First-principles data

mBEEF run on BaSrPtGe in R3m finished: density of states within about 0.4 eV of the Fermi energy = 0.731 states/eV per atom
PET-OMat-S (machine-learned potential) run on CaCoNiGe2 in I-4m2, #119, (100) face, 7.9 Å film finished: surface energy = 1.16 J m-2